First-principles data

formula; space group; case; theory; remark; result
Ag3Cu2NiIn2; R3m; -; r²SCAN; -; DOS within ~0.2 eV of EF 0.285 states/eV per atom
CoNb2Ni2Si4; P3m1, no. 156; -; SCAN; -; DOS within ~0.2 eV of EF 0.553 states/eV per atom
AgAl5Ti4; P4/mmm, no. 123; ε_[001] = +2.4%, uniaxial; SCAN; -; DOS within ~0.2 eV of EF 0.644 states/eV per atom
InSc2Ti; P4/mmm, no. 123; lattice fixed to that of Sc2ZrIn; GGA-PBEsol; -; "DOS within ~0.2 eV of EF 1.232 states/eV per atom; mean Fermi velocity ⟨vF⟩ 2.651 10⁵ m/s; GH 35.35 GPa; Hill-averaged Young's modulus 88.63 GPa; elastic modulus C11 108.1 GPa; elastic modulus C12 17.59 GPa"
GeMo3; Pm-3m, no. 221; -; DFT-LDA; -; "DOS within ~0.2 eV of EF 0.932 states/eV per atom; mean Fermi velocity ⟨vF⟩ 4.012 10⁵ m/s"
MgNTi2; C2/m, no. 12; lattice fixed to that of MgZr2N; r²SCAN; -; "DOS within ~0.2 eV of EF 0.769 states/eV per atom; mean Fermi velocity ⟨vF⟩ 2.634 10⁵ m/s"
Se6TiW2; P-6m2, no. 187; lattice fixed to that of W2TiS6; DFT-LDA; -; DOS within ~0.2 eV of EF 0.219 states/eV per atom
Ge4Pb5Sn; Imm2, no. 44; -; GGA-PBEsol; -; DOS within ~0.2 eV of EF 0.201 states/eV per atom
Cu4Pt3Ta3; P3m1, no. 156; lattice fixed to that of Ta3Co3Cu4; GGA-PBEsol; -; DOS within ~0.2 eV of EF 0.549 states/eV per atom
Fe4CoGa5; P4/mmm; -; rSCAN; -; "DOS within ~0.2 eV of EF 0.872 states/eV per atom; electron spin polarization in an energy window around EF -54.90 %; largest atomic spin magnetic moment 2.127 μ_B"
C15 Ni2Y; -; -; DFT-LDA; -; DOS within ~0.2 eV of EF 0.481 states/eV per atom
cubic Laves phase Ni2Sc; -; -; PBEsol+SOC; -; DOS within ~0.2 eV of EF 0.713 states/eV per atom
Pb3Pt4Y2Zn; P-4m2, no. 115; -; GGA-PBEsol; -; DOS within ~0.2 eV of EF 0.500 states/eV per atom
Ge4Nb2TiZr3; Amm2, no. 38; +4.5% shear deformation between [001] and [010]; r²SCAN; -; "DOS within ~0.2 eV of EF 0.452 states/eV per atom; strain energy per atom 11.08 meV/atom; shearing stress 4.316 GPa"
TlCuO2; P63/mmc; -; r²SCAN; -; DOS within ~0.2 eV of EF 0.490 states/eV per atom
Ca4Ni4Ga; C2/m; -; WC; -; DOS within ~0.2 eV of EF 0.552 states/eV per atom
B2 InLa; -; -; GGA-PBEsol; -; "DOS within ~0.2 eV of EF 0.574 states/eV per atom; mean Fermi velocity ⟨vF⟩ 3.282 10⁵ m/s; GH 21.09 GPa; Hill-averaged Young's modulus 56.06 GPa; elastic modulus C11 64.72 GPa; elastic modulus C12 49.81 GPa"
FeIn2S4; I-4, no. 82; (110) biaxial strain, ε∥ = -1.5%, ε⊥ = 0; vdW-DF2; -; "DOS within ~0.2 eV of EF 0.520 states/eV per atom; electron spin polarization in an energy window around EF -99.97 %; largest atomic spin magnetic moment 3.198 μ_B"
AlFeGe; P42/mmc, no. 131; -; vdW-DF3-opt1; -; "DOS within ~0.2 eV of EF 0.629 states/eV per atom; GH 80.70 GPa; Hill-averaged Young's modulus 203.9 GPa; E − E(P4/nmm) 89.47 meV/atom; VRH Poisson's ratio 0.263; polycrystalline longitudinal sound velocity 6.488 km/s"
IrTa2; I4/mmm, no. 139; ε_[001] = -1%, uniaxial; GGA-PBEsol; -; "DOS within ~0.2 eV of EF 0.964 states/eV per atom; mean Fermi velocity ⟨vF⟩ 3.632 10⁵ m/s; strain energy per atom 1.387 meV/atom; stress along the uniaxial loading direction (positive for tension) -2.319 GPa"
Mo4Nb2Ru3; P-3m1, no. 164; -; AM05; -; DOS within ~0.2 eV of EF 1.073 states/eV per atom
Sn2PSe2; R-3m; +0.8% uniaxial strain along [11-20]; r2SCAN+D3(BJ); -; "DOS within ~0.2 eV of EF 0.219 states/eV per atom; strain energy per atom 0.522 meV/atom; stress along the uniaxial loading direction (positive for tension) 0.794 GPa"
ReVS2Se2; P-6m2; -; DFT-LDA; -; "DOS within ~0.2 eV of EF 0.934 states/eV per atom; largest atomic spin magnetic moment 0.000 μ_B"
Ba2Pt3CuSn4; P-4m2; +4.5% uniaxial strain along [001]; optB86b-vdW; -; DOS within ~0.2 eV of EF 0.535 states/eV per atom
Zr2SbP; P63/mmc; -; HSE; -; DOS within ~0.2 eV of EF 0.205 states/eV per atom
CsCl-type AlRu; -; -0.8% isotropic strain within the (110) plane; LAK; -; "DOS within ~0.2 eV of EF 0.753 states/eV per atom; mean Fermi velocity ⟨vF⟩ 5.819 10⁵ m/s; strain energy per atom 2.208 meV/atom; mean in-plane stress (negative in compression) -3.326 GPa"
Nb2PtSe6; C2/m, no. 12; -; r2SCAN+rVV10; -; DOS within ~0.2 eV of EF 0.509 states/eV per atom
rock-salt GaP; -; -; OFR2; -; "DOS within ~0.2 eV of EF 0.535 states/eV per atom; mean Fermi velocity ⟨vF⟩ 8.050 10⁵ m/s"
S2V; P63mc, no. 186; -; BEEF-vdW; -; DOS within ~0.2 eV of EF 0.795 states/eV per atom
Nb3Si2; P4/mbm, no. 127; under an applied pressure of 15 GPa; SCAN; doubtful: the average over energy may be far from the value at the Fermi level itself, and can even change the other way; DOS within ~0.2 eV of EF 0.611 states/eV per atom
Ru3CoAl4; I4/mmm; +0.5% biaxial strain in the (110) plane; vdW-DF3-opt1; -; DOS within ~0.2 eV of EF 0.667 states/eV per atom
Cu7Rh; Fm-3m, no. 225; -; OFR2; -; DOS within ~0.2 eV of EF 0.465 states/eV per atom